formula  symmetry  system  theory  elastic strain energy [meV per atom]  average of the two in-plane principal stresses (tension taken as positive) [GPa]
monoclinic Ge2Sn3SiN8  No. 6  +1.5% biaxial strain in the (100) plane, other dimensions held  PBE  6.343  4.788
tetragonal WTi2  No. 139  +0.75% biaxial strain in the (001) plane  EAM (force field)  0.887  1.149